Computed values

rev-vdW-DF2 predicts that the reaction Ru(dmbd)(CO)* → Ru(dmbd)* + CO* on Ru(10-11) (dmbd: 2,3-dimethylbutadiene) (remark: this method missed its lab check) has an energy barrier for the surface reaction from the adsorbed initial state of 0.34 eV.
rev-vdW-DF2 gives the reaction Mo(cyclo[C(CHCH3)CHCHCHCHCH])(PhEt)* → Mo(PhEt)* + cyclo[C(CHCH3)CHCHCHCHCH]* on Mo(321) (PhEt: ethylbenzene) (remark: this method missed its lab check; close to its periodic image, so may depend on the cell's size; only an estimate, as no saddle converged) an energy barrier for the surface reaction from the adsorbed initial state of 1.87 eV.